Calculated properties

- C4H7I2NS2 in #9: r²SCAN formation energy -0.16 eV per atom
- Al3InP4S12Se4 in #1: PBEsol onset of strong absorption (10 per μm) 2.881 eV, reflectance at 589 nm 24.05 %, refractive index at 589 nm 2.925, extinction coefficient at 589 nm 0.003, refractive index at 193 nm 1.957, extinction coefficient at 193 nm 1.813
- CaYAu2Sn2 in #164, constrained to the CaYCu2Sn2 lattice: SOGGA density of states within about 0.2 eV of the Fermi level 0.427 states/eV per atom
- Cr2CdC in Cm, spins 120° spiral: PBEsol density of states within about 0.4 eV of the Fermi level 0.884 states/eV per atom, energy relative to the parallel start 0.362 meV per Cr atom